{"formula": "TaWN", "sg": "P3m1, trigonal", "case": "(11-20) facet, 6.1 Å film", "xc": "DFT (r2SCAN)", "D(E) averaged from about 0.2 eV below to about 0.2 eV above E_F [states/eV per atom]": 0.433}